Computed values

ordered Mg0.2Zn0.8Se [No. 156] | r2SCAN | lattice thermal conductivity in its best direction at 300 K by the Boltzmann equation in r2SCAN: 13.64 W/(m K)